First-principles data

At the DD-PBE0 on HSE06 geometries level, C replacing Si adjacent to a Si-site vacancy (C_Si–V_Si) in zinc-blende GeSi [F-43m] (an ordered alloy, charge -1, spin 1/2, about Cs symmetry, nucleus: Si with 4 Ge at 2.40 to 2.45 Å, 4.33 Å from the atom with the most spin, mean of 2 alike) (remark: the ground state is unsure; may be spin-contaminated) shows a Voronoi atomic spin population ρ of 0.023 electrons.
At the r2SCAN on HSE06 geometries level, Ag on Si's site in alpha-quartz SiO2 [P3221] (charge 0, spin 1/2, about C2 symmetry, nucleus: Si with 4 O at 1.60 to 1.62 Å, 3.6 Å from the atom with the most spin, mean of 2 alike) (remark: HSE06, which gave the structure, may spread the hole too far) shows a Voronoi atomic spin population ρ of 0.002 electrons.
According to r2SCAN on HSE06 geometries, interstitial Re in diamond cubic Si [Fd-3m] (charge 0, spin 1/2, about D2 symmetry, nucleus: Re with 10 Si at 2.45 to 2.73 Å, part of the defect and with the most spin) (remark: sensitive to the k-mesh) has a Voronoi atomic spin population ρ of 0.273 electrons.
At the hybrid DFT (HSE06) level, Cu replacing Ti (Cu_Ti) in anatase titanium(IV) oxide [I41/amd] (charge +2, spin 5/2, about Cs symmetry, nucleus: Cu with 6 O at 1.93 to 2.01 Å, part of the defect and with the most spin) (remark: a lower, rearranged state exists) shows a Voronoi atomic spin population ρ of 1.082 electrons, a s-projected spin magnetization within the atom's PAW sphere of -0.012 electrons, a l = 1 component of the spin population in the atom's PAW sphere of -0.019 electrons and a Nd↑ − Nd↓ in the atom's PAW sphere of 1.120 electrons.
According to DD-PBE0 on HSE06 geometries, an In-site vacancy (V_In) in ZB indium monophosphide (charge -2, spin 1/2, about C3v symmetry, nucleus: P with 3 In at 2.51 to 2.53 Å, 4.0 Å from the atom with the most spin, mean of 3 alike) has a Voronoi atomic spin population ρ of 0.022 electrons.
According to PBEsol on HSE06 geometries, Cu replacing Zn adjacent to N replacing O (Cu_Zn–N_O) in wurtzite zinc monoxide [P63mc] (charge 0, spin 1, about C1 symmetry, nucleus: Cu with 1 N at 1.82 Å and 3 O at 1.98 to 2.02 Å, part of the defect and with the most spin) has a Voronoi atomic spin population ρ of 0.696 electrons.
According to hybrid DFT (HSE06), Ga on Si's site in beta-Si3N4 [P63/m] (charge 0, spin 1/2, about Cs symmetry, nucleus: Si with 4 N at 1.68 to 1.76 Å, 3.48 Å from the atom with the most spin, mean of 2 alike) has a Voronoi atomic spin population ρ of 0.000 electrons, a s-projected spin magnetization within the atom's PAW sphere of -0.001 electrons, a l = 1 component of the spin population in the atom's PAW sphere of -0.001 electrons and a Nd↑ − Nd↓ in the atom's PAW sphere of 0.001 electrons.
At the r2SCAN on HSE06 geometries level, a substitutional Cu dopant (Cu_C) in carbon (C) [Fd-3m] (charge -1, spin 1, about C2v symmetry, nucleus: C with 3 C at 1.50 Å and 1 Cu at 1.81 Å, 1.81 Å from the atom with the most spin, mean of 2 alike) shows a Voronoi atomic spin population ρ of 0.334 electrons.
According to DD-PBE0 on HSE06 geometries, C replacing O (C_O) in alpha-aluminum(III) oxide (charge 0, spin 1, about C2 symmetry, nucleus: Al with 5 O at 1.83 to 2.06 Å and 1 C at 2.09 Å, 2.09 Å from the atom with the most spin, mean of 2 alike) has a Voronoi atomic spin population ρ of 0.064 electrons.
At the hybrid DFT (HSE06) level, a Hf-site vacancy (V_Hf) in hafnium(IV) silicate (HfSiO4) [I41/amd] (charge -3, spin 1/2, about Cs symmetry, nucleus: Hf with 8 O at 2.08 to 2.30 Å, 4.23 Å from the atom with the most spin) (remark: this charge is never the stable one) shows a Voronoi atomic spin population ρ of 0.000 electrons.
At the PBEsol on HSE06 geometries level, a Si-site vacancy adjacent to a H interstitial defect (V_Si–H_i) in β-carborundum (3C polytype, charge 0, spin 3/2, about C3v symmetry, nucleus: Si with 4 C at 1.85 to 1.90 Å, 1.85 Å from the atom with the most spin, mean of 3 alike) (remark: a state with opposed spins is lower; not HSE06's ground state) shows a Voronoi atomic spin population ρ of 0.015 electrons.
At the DD-PBE0 on HSE06 geometries level, a vacancy of Ga next to a vacancy of P in zinc-blende GaP [F-43m] (charge -1, spin 1/2, about Cs symmetry, nucleus: Ga with 4 P at 2.36 to 2.38 Å, 3.73 Å from the atom with the most spin, mean of 2 alike) (remark: this charge is never the stable one) shows a Voronoi atomic spin population ρ of 0.009 electrons.
According to r2SCAN on HSE06 geometries, Zn on Ga's site in InGaZnO4 [P2/m] (Ga and Zn ordered in rows, charge +1, spin 1, about Cs symmetry, nucleus: Zn with 4 O at 1.94 to 1.99 Å, 2.47 Å from the atom with the most spin, mean of 2 alike) (remark: a mean over unlike nuclei or directions) has a Voronoi atomic spin population ρ of 0.038 electrons.
At the hybrid DFT (HSE06) level, a F interstitial defect adjacent to a H interstitial defect (F_i–H_i) in monoclinic hafnium(IV) oxide (charge -1, spin 1/2, about C1 symmetry, nucleus: Hf with 7 O at 2.04 to 2.25 Å, 3.52 Å from the atom with the most spin) (remark: this charge is never the stable one) shows a Voronoi atomic spin population ρ of 0.013 electrons and a Nd↑ − Nd↓ in the atom's PAW sphere of 0.012 electrons.
According to r2SCAN on HSE06 geometries, Cu on Zr's site in monoclinic ZrO2 [P21/c] (charge 0, spin 1/2, about C1 symmetry, nucleus: Zr with 7 O at 2.05 to 2.28 Å, 2.11 Å from the atom with the most spin) has a Voronoi atomic spin population ρ of -0.011 electrons.
At the r2SCAN on HSE06 geometries level, an oxygen–silicon divacancy (V_O–V_Si) in sinoite (disilicon dinitride oxide) (charge -3, spin 1/2, about C1 symmetry, nucleus: Si with 3 N at 1.74 to 1.76 Å, with the most spin) shows a Voronoi atomic spin population ρ of 0.677 electrons.
According to r2SCAN on HSE06 geometries, an O-site vacancy (V_O) in hexagonal lanthanum sesquioxide [P-3m1] (charge -2, spin 1, on the O site with 4 La at a mean 2.39 Å, about C3v symmetry, nucleus: La with 6 O at 2.42 to 2.81 Å, with the most spin) has a Voronoi atomic spin population ρ of 0.461 electrons.
According to PBEsol on HSE06 geometries, a Ga-site vacancy adjacent to a F interstitial defect (V_Ga–F_i) in wurtzite gallium mononitride (charge +1, spin 3/2, about C3v symmetry, nucleus: F with 1 N at 1.46 Å, part of the defect, 2.58 Å from the atom with the most spin) (remark: a state with opposed spins is lower; the ground state is unsure) has a Voronoi atomic spin population ρ of 0.082 electrons.
According to DD-PBE0 on HSE06 geometries, Mg replacing Sn (Mg_Sn) in rutile tin(IV) oxide [P42/mnm] (charge 0, spin 1, about C2v symmetry, nucleus: Sn with 6 O at 1.99 to 2.18 Å, 2.18 Å from the atom with the most spin, mean of 2 alike) has a Voronoi atomic spin population ρ of -0.006 electrons.
According to DD-PBE0 on HSE06 geometries, Al replacing Zr (Al_Zr) in hafnium zirconate (HfZrO4) [Pc] (polar orthorhombic phase, Hf and Zr in alternate (001) planes, charge +1, spin 1, about C1 symmetry, nucleus: Hf with 7 O at 2.09 to 2.21 Å, 2.17 Å from the atom with the most spin) (remark: a lower, rearranged state exists) has a Voronoi atomic spin population ρ of -0.012 electrons.